With PBEsol, we obtain for Mg4MnNi7 (space group P2/m) (far pair) (remark: doubtful) a spin polarization around the Fermi energy of 4.06 % and a net magnetic moment of the simulation cell (spin only) of 6.552 μB.